{"compound": "In4I3Cl", "space_group": "Pm", "method": "r²SCAN+rVV10", "mean atomic volume [Å^3/atom]": 34.3}
{"compound": "GaZnSr", "space_group": "P-6m2", "method": "r2SCAN", "net magnetization [μB/atom]": 0.00}
{"compound": "NaB2P2", "space_group": "Pmm2", "system": "wavelength: 633, thickness: 10", "method": "PBEsol", "lowest principal plasma energy [eV]": 2.07, "width of the transparency window above the lowest plasmon [eV]": 0.15, "reflectance R at λ = 633 nm [%]": 36, "LSPR quality factor −ε′/ε″ (λ = 633 nm)": 0.00, "L*": 42, "a* (CIE 1976 L*a*b*)": 21}
{"compound": "Al3Pt3IrSi", "space_group": "R3", "system": "no spin", "method": "r2SCAN", "mean atomic volume [Å^3/atom]": 14.2}
{"compound": "HfKF5", "space_group": "Cmce", "method": "HSE06", "calculated smallest direct band-gap energy E_g,dir [eV]": 9.13}
{"compound": "Be2Zr2SiB", "space_group": "Pmmn", "method": "r2SCAN", "theoretical density [g/cm³]": 5.04, "formation energy with respect to competing phases [meV atom⁻¹]": 35, "cohesive energy per atom [eV/atom]": 5.67, "electronic density of states at the Fermi level N(E_F) [per eV per atom]": 0.27}
{"compound": "LiMgTcSi", "space_group": "P4/nmm", "method": "r2SCAN", "remark": "the magnetic order is undecided", "net magnetization [μB/atom]": 0.00}
{"compound": "AlInZnZr", "space_group": "P4/mmm", "method": "r2SCAN", "theoretical density [g/cm³]": 6.74, "formation energy with respect to competing phases [meV atom⁻¹]": 35, "electronic density of states at the Fermi level N(E_F) [per eV per atom]": 0.28}
{"compound": "ilmenite-type ZnGeO3", "method": "r2SCAN", "average effective mass of holes with the r²SCAN functional [m0]": 3.06, "conduction-band density of states effective mass [m0]": 0.25, "effective electron mass m_n* in the direction of lowest mass [m0]": 0.25, "largest principal value of the conduction-band effective mass tensor [m0]": 0.26, "energy of the next band above the CBM at the same k-point, relative to the CBM [eV]": 3.76, "m*_DOS,h [m0]": 10.44}
{"compound": "Hf2ScC3", "space_group": "I4/mmm", "method": "r2SCAN", "theoretical density [g/cm³]": 9.67, "formation energy with respect to competing phases [meV atom⁻¹]": 79, "cohesive energy per atom [eV/atom]": 7.44, "electronic density of states at the Fermi level N(E_F) [per eV per atom]": 0.34}
{"compound": "PtBa3Te2", "space_group": "Immm", "method": "HSE06", "calculated smallest direct band-gap energy E_g,dir [eV]": 2.44}
{"compound": "GaLaBa2O5", "space_group": "Ima2", "method": "r2SCAN", "calculated smallest direct band-gap energy E_g,dir [eV]": 4.40}
{"compound": "PbBeO2", "space_group": "C2221", "method": "r2SCAN", "enthalpy of formation [eV/atom]": -1.85}
{"compound": "Sc2MgS4", "space_group": "P-3m1", "method": "r²SCAN, from the elastic constants", "compressional wave speed in the polycrystal [km s⁻¹]": 5.73, "shear-wave speed in the polycrystal [km s⁻¹]": 2.98, "Θ_D (elastic) [K]": 334}
{"compound": "SnMo2Ti2C3", "space_group": "P3m1", "method": "r2SCAN", "mean atomic volume [Å^3/atom]": 12.3}
{"compound": "MoLi3NaO5", "space_group": "Cc", "method": "r²SCAN+rVV10", "enthalpy of formation [eV/atom]": -2.22}
{"compound": "InSiHS", "space_group": "P-3m1", "method": "DD-RSH-CAM with spin-orbit coupling", "calculated band-gap energy [eV]": 1.72}
{"compound": "ThCeO4", "space_group": "R-3m", "method": "r2SCAN", "enthalpy of formation [eV/atom]": -3.95}
{"compound": "ThSbTe", "space_group": "P4/nmm", "method": "r²SCAN+rVV10, for the best-conducting or the mean polarisation", "energy ħω_pl of the lowest plasma resonance (highest-conductivity or mean polarisation) [eV]": 16.07}
{"compound": "rock-salt AgO", "method": "r2SCAN", "spin polarization of the current (negative for minority spin) [%]": 0.0, "minimum plasma energy ħω_p over all directions [eV]": 6.81, "intraband plasma frequency maximised over crystal directions [eV]": 6.81, "electron mean free path–resistivity product λρ_0 [10⁻¹⁶ Ω m²]": 6.1, "resistivity–mean free path product along the most favorable axis [10⁻¹⁶ Ω m²]": 6.1, "ρλ along the worst axis [10⁻¹⁶ Ω m²]": 6.1}
{"compound": "hureaulite (Mn5(HPO4)2(PO4)2·4H2O)", "method": "r²SCAN+U", "remark": "the magnetic order is undecided", "net magnetization [μB/atom]": 0.13}
{"compound": "PbNa2TeO6", "space_group": "R-3", "method": "HSE06", "calculated smallest direct band-gap energy E_g,dir [eV]": 1.92}
{"compound": "ZrZnN2", "space_group": "R-3m", "method": "r²SCAN+D4 with independent particles and r²SCAN+D4's gap, where absorption reaches 1 per μm", "photon energy at which the absorption coefficient reaches 1 μm⁻¹ [eV]": 1.86}
{"compound": "TlNa3F6", "space_group": "R3", "method": "HSE06, on the structure from r²SCAN, of the electrons alone", "HSE06 refractive index": 1.417, "HSE06 birefringence": 0.008}